Calculated properties

Compound & Space group & Case & Functional & Result & experiment \\
\hline
Mg3CdZn2Se6 & P3m1 & - & PBE0@PBE & theoretical lowest direct band-gap energy E_dir 2.899 eV & - \\
WC-type NbN & P6̄m2, #187 & [0001], [11̄00] shear strain component = +2.25% & GGA-PBE & density of states N(E) averaged over approximately E_F ± 0.2 eV 0.114 states/eV per atom; strain energy E_s 3.708 meV atom⁻¹; shear stress 4.816 GPa & - \\
VSn2PtS8 & - & sheet & GGA-PBEsol & theoretical E_g 0.00 eV & - \\
w-BN & P63mc & -2.25% biaxial strain in the (0001) plane & r2SCAN meta-GGA & theoretical E_g 5.52 eV & unstrained BN (hexagonal, P63/mmc): band gap = 6.4 eV (approximate) \\
Sn2Ge5Si & P3m1 & - & GFN1-xTB (tight binding) & V/N 26.0 Å³ per atom & - \\
rhombohedral Li₃SI & R3, #146 & - & PBE+D3(BJ) & Debye temperature Θ_D from the average sound velocity 266.3 K & - \\
Mn3Fe3Ga2C2 & P-4m2 & - & RPBE & density of states N(E) averaged over approximately E_F ± 0.2 eV 0.751 states/eV per atom; degree of spin polarisation around E_F -31.00 %; largest local magnetic moment (spin contribution) 2.067 μ_B & - \\
rhombohedral RuNiSi₄ & R3̄m, #166 & under 9 GPa & RPBE & density of states N(E) averaged over approximately E_F ± 0.2 eV 0.327 states/eV per atom & - \\